Compound  Symmetry  Case  Theory  Ionisation energy [eV]
CdGa2HfO6(10-10) slab  No. 164  t_film = 8.9 Å  DFT (LDA)  6.0